First-principles data

amorphous In-Ga-Zn oxide (In:Ga:Zn = 5:1:6), O atom (bonded to 4 In; 3.94 Å from the defect) at interstitial H (charge +1; as a hydroxyl; nearest metals Zn at 2.2 Å, Zn at 2.3 Å, Zn at 2.4 Å, In at 2.8 Å and In at 2.9 Å)
functional: HSE06 on r2SCAN geometries
remark: such values missed their lab check; a learned potential made the glass
¹⁷O quadrupole coupling C_Q (eQV_zz/h): 3.97 MHz

amorphous In-Zn mixed oxide with a molar In-to-Zn ratio of 1:3, O atom (bonded to 4 Zn; 3.78 Å from the defect) at an O vacancy holding one H (charge -1; as H on metal; the missing O was bonded to 1 In and 3 Zn; nearest metals In at 1.4 Å, Zn at 1.8 Å, Zn at 2.1 Å, Zn at 2.7 Å and Zn at 3.3 Å)
functional: HSE06 on r2SCAN geometries
remark: such values missed their lab check; a learned potential made the glass; it may ionize in a larger cell; metals trap two of the electrons, and in HSE06 such forms are almost never as stable as charge +1
¹⁷O quadrupole coupling C_Q (eQV_zz/h): 3.42 MHz